AgBi<sub>2</sub>O<sub>2</sub>I<sub>3</sub> (I4/mmm, tetragonal) / r²SCAN+rVV10 / formation energy: -0.9 eV per atom
K2Pt3S4 (Fmmm) / DFT-r2SCAN / formation energy: -0.8 eV per atom
CdCr<sub>2</sub>Se<sub>4</sub> (P6<sub>3</sub>mc, hexagonal) / DFT-r2SCAN / formation energy: -0.8 eV per atom
Tl<sub>3</sub>Al<sub>2</sub>F<sub>9</sub> (R3m, rhombohedral) / DFT-r2SCAN / formation energy: -3.0 eV per atom
K<sub>6</sub>Ni<sub>2</sub>O<sub>7</sub> (P-1, triclinic) / DFT-r2SCAN / formation energy: -1.3 eV per atom
GeS<sub>2</sub>Br<sub>6</sub>F<sub>6</sub> (P-3, trigonal) / HSE06+D3 / formation energy: -1.0 eV per atom
RbAlSiS<sub>4</sub> (I-4, tetragonal) / DFT-r2SCAN / formation energy: -1.2 eV per atom
Cu<sub>4</sub>PtO<sub>5</sub> (P2/m, monoclinic) / DFT-r2SCAN / formation energy: -0.7 eV per atom